Computed values

With DFT-PBEsol, we obtain for Ba2ZrTiO6 [P4/mmm] (-0.8% uniaxial strain along [110]) a volume of 14 Å³ per atom.
With GFN1-xTB (tight binding), we obtain for a sheet of NbWS2Se2 (+1.5% biaxial strain in its plane) a density of states within about 0.2 eV of the Fermi level of 0.799 states/eV per atom, an energy relative to the unstrained cell of 4.309 meV/atom and a mean in-plane stress, positive in tension of 1.314 N/m.
With DFT (LDA), we obtain for Fe5Co2PtNi2 [P4mm] (remark: doubtful: it includes the strain energy of another functional's geometry) a formation energy of 0.1 eV per atom.
With HSEsol, we obtain for Ga2InBN4 [Cm] a theoretical smallest direct gap of 2.251 eV.
With DFT-PBEsol, we obtain for ZrTi2Hf2N5 [R3m] a density of states within about 0.2 eV of the Fermi level of 0.344 states/eV per atom.
When Ru (hcp, P63/mmc) is measured, the shear modulus is 173 GPa (298 K, annealed), the Young's modulus is 432 GPa and the Poisson's ratio is 0.251. With GFN1-xTB (tight binding), we obtain for Ru [Fm-3m] a shear modulus (Hill average) of 150.9 GPa, a Young's modulus (Hill average) of 366.3 GPa, an elastic constant C11 of 347.1 GPa, an elastic constant C12 of 146.8 GPa, an elastic constant C44 of 198.6 GPa and a Poisson's ratio (Hill average) of 0.214.
With DFT-PBEsol, we obtain for RuMnCoSi [F-43m] a density of states within about 0.2 eV of the Fermi level of 0.529 states/eV per atom, a mean Fermi velocity of 1.766 10⁵ m/s, a spin polarisation near the Fermi level of 98.44 %, a shear modulus (Hill average) of 109.0 GPa, a Young's modulus (Hill average) of 286.4 GPa and an elastic constant C11 of 359.2 GPa.
Calculations on PtNiSi2 [Pmn21] (shear strain of +1.12% between the [010] and [100] directions) with DFT-PBE yield a density of states within about 0.2 eV of the Fermi level of 0.293 states/eV per atom, an energy relative to the unstrained cell of 0.424 meV/atom and a shear stress of 0.877 GPa.